First-principles data

formula & symmetry & experimental value & functional & result \\
\hline
CaPbMnBr6 & P-31c & - & r2SCAN+U+rVV10 & hole mass (in the ab plane) 2.3 m_e; hole mass (along c) 7.1 m_e \\
Ca10Si3O12(SO4)3F2 & P-6 & - & r2SCAN with spin–orbit coupling & valence spin splitting 0.00 meV; conduction spin splitting 0.00 meV \\
Cs2MnU2Te6 & C2/m & - & r2SCAN+rVV10 & electrons per atom (filled shells, Cs 5p) 6.0; band centre from the Fermi level (filled shells, Cs 5p) -9.30 eV; electrons per atom (filled shells, Mn 3d) 5.4; band centre from the Fermi level (filled shells, Mn 3d) -3.56 eV; electrons per atom (filled shells, U 6d) 2.4; electrons per atom (filled shells, U 5f) 2.9 \\
Sr3La3YTe8 & R-3m & - & r2SCAN+rVV10 & plasma frequency 2.65 eV; rms Fermi velocity 5.41 ×10⁵ m/s; resistivity times mean free path 38.2 ×10⁻¹⁶ Ω m²; lowest plasma frequency 2.57 eV; highest plasma frequency 2.69 eV; resistivity times mean free path along best axis 37.9 ×10⁻¹⁶ Ω m² \\
K5GaO4 & Pmmn & - & r2SCAN & electron density of states mass 0.46 m_e; effective density of conduction states at 300 K 7.7e+18 per cm³; distance to the next conduction band 1.52 eV; hole mass 11 m_e; hole density of states mass 12 m_e; effective density of valence states at 300 K 1e+21 per cm³ \\
TiVO3 & R3c & - & r2SCAN+U & largest spin moment within a sphere 1.96 μB; mean spin splitting in the top 1 eV of filled states 0.022 eV; mean spin splitting in the bottom 1 eV of empty states 0.022 eV; best other order less best altermagnet 16 meV per magnetic atom \\
FeCoPt & I4mm & - & r2SCAN & magnetisation 1.64 T; spin polarisation at Fermi level -58 % \\
Na5CmO4 & Immm & - & HSE06 & calculated least direct gap 2.70 eV; calculated band gap with spin-orbit coupling 2.20 eV \\
Sc4RhAg3 & P4/mmm & - & r2SCAN & reflectance (450 nm) 33 %; reflectance (550 nm) 34 %; reflectance (633 nm) 46 %; reflectance (650 nm) 48 % \\
Ni2SnSb & P-6m2 & - & r2SCAN & interband ε2 (0.5 eV) 47; interband ε2 (0.75 eV) 26; interband ε2 (1 eV) 20; interband ε2 (1.25 eV) 17; interband ε2 (1.5 eV) 16; interband ε2 (2 eV) 15 \\
TlCeCuSe3 & Cmcm & - & r2SCAN+rVV10 & mean Bader charge (Tl) 0.62 e; mean Bader charge (Ce) 1.80 e; mean Bader charge (Cu) 0.34 e; mean Bader charge (Se) -0.92 e \\
hexagonal erbium manganite & P6_3cm & density = 7.282 g/cm³ (hexagonal, X-ray diffraction) & r2SCAN+U & shear modulus 80.2 GPa; Young's modulus 209 GPa; Poisson ratio 0.30; density 7.39 g/cm³; hydrostatic bulk modulus 171 GPa; universal anisotropy index 0.40 \\
K2Ga2Se3 & C2/m & - & HSE06 & calculated least direct gap 2.12 eV; calculated band gap with spin-orbit coupling 2.10 eV \\
AgAu5Zn2 & Pbam & - & r2SCAN & electrons per atom (filled shells, Ag 4d) 9.9; band centre from the Fermi level (filled shells, Ag 4d) -5.05 eV; electrons per atom (filled shells, Au 5d) 9.8; band centre from the Fermi level (filled shells, Au 5d) -4.80 eV; electrons per atom (filled shells, Zn 3d) 10; band centre from the Fermi level (filled shells, Zn 3d) -7.85 eV \\
Ta6Co16Si7 & Fm-3m & - & r2SCAN & mean Bader basin volume (Ta) 14.1 Å³; mean Bader basin volume (Co) 11.4 Å³; mean Bader basin volume (Si) 10.9 Å³ \\
Ca3Cu2Zn2As4 & P-3m1 & - & r2SCAN & energy of formation -0.89 eV per atom \\